Simulation summary

clean (100) surface of TiN, reaction [CH3S]* + Ru(EtCp)2 → EtCp* + [CH3S]Ru(EtCp) (Ru(EtCp)2 = bis(ethylcyclopentadienyl)ruthenium) at a full inhibitor layer of methanethiol (bound by MeSH → CH3S* + ½ H2; 6.2 per nm²), simulation cell cross-section 1.78 nm²
functional: rev-vdW-DF2//r²SCAN+rVV10
remark: not checked against measurements; from a constrained structure, not a true saddle; its electronic state is in doubt
transition-state energy (relative to the separated reactants): 5.55 eV
activation barrier (from the adsorbed state): 6.23 eV

the gas-phase ion-pair formation e⁻ + SiH2(iBu) → SiH(iBu)⁺ + H⁻ + e⁻
functional: r²SCAN-D4//ωB97X-D3(BJ)
remark: not checked against measurements
thermochemical threshold energy at 0 K: 9.92 eV

wurtzite AlN co-doped with Zn on 4.17% of cation sites and O on 4.17% of anion sites, cell and ions relaxed to zero stress, one Al₄₆Zn₂N₄₆O₂ SQS cell, single ferroelectric domain
functional: DFT-HSE06
remark: the same calculation in r2SCAN+rVV10 missed its lab check
piezoelectric constant d33: 5.3 pm/V
piezoelectric constant d31: -2.2 pm/V
piezoelectric constant d15: -2.7 pm/V
piezoelectric constant d33,f of a clamped film (along c): 4.04 pm/V

gaseous TaOF, name: fluorooxotantalum
functional: ωB97M-V without VV10//ωB97X-D3(BJ)
remark: spin-contaminated
dipole moment: 2.96 D

amorphous Si₃N₄ surface with 4.3 NH₂ nm⁻² and 4.3 NH nm⁻², reaction RuO4 → RuO4* (in which the surface's Si-N bond parts) at a full inhibitor layer of HCOOH (bound by HCOOH + NH2* → CHO2* + NH3; 4.3 per nm²), less one molecule per cell,, 10 Pa gas pressure, 1.16 nm² cell
functional: transition-state theory on r²SCAN+rVV10
remark: not checked against measurements; a higher saddle may lie on the way; from a constrained structure, not a true saddle; its edge-sharing tetrahedra may be unusually reactive; one patch of a glass that a learned potential made; other bonds change too; the product can fall back, so it assumes a further step that takes 1 s; the slab has a lower form; with estimated vibrations
log10 of the net rate per site in s⁻¹, ignoring competing reactions (150 °C): -22.1
log10 of the net rate per site in s⁻¹, ignoring competing reactions (250 °C): -17.8
log10 of the net rate per site in s⁻¹, ignoring competing reactions (350 °C): -15.8

the reaction Mo(CH3)F4* → MoF4* + CH3* on Mo(110)
functional: rev-vdW-DF2
Mo-C distance in the transition state (breaking bond): 2.27 Å
magnitude of the transition state's imaginary frequency (rigid slab): 130 cm-1
net Bader charge on the adsorbate in the transition state: -1.65 e
zero-point correction to the forward barrier: -0.05 eV

shorted MIM structure with cobalt-terminated CoAl(001) plates and a (001)-oriented P4mm KNbO₃ insulator, 17 cation planes thick, ending in NbO2, CsCl-type CoAl strained to fit the film, abrupt single-domain model, at the interface that the polarization points toward
functional: r²SCAN+rVV10
remark: not checked against measurements
areal density of contacts from the film's Nb to the electrode's Al: 6.3 per nm²
shortest length of contacts from the film's Nb to the electrode's Al: 3.13 Å
mean length of contacts from the film's Nb to the electrode's Al: 3.13 Å

GaAs (space group F4̄3m, no. 216), ordered Ge-for-Ga substitution (1 per 8 Ga sites), electrically neutral F4̄3m cell of Ga₇GeAs₈, tensile test along [111], fully relaxed apart from the imposed strain
functional: DFT-r2SCAN
transverse strain (along [1-10], at 15% tensile strain): -2.2 %
transverse strain (along [1-10], at 16.7% tensile strain): -2.2 %
transverse strain (along [1-10], at 17.5% tensile strain): -2.3 %
transverse strain (along [1-10], at 18.8% tensile strain): -2.2 %
transverse strain (along [1-10], at 20% tensile strain): -2.2 %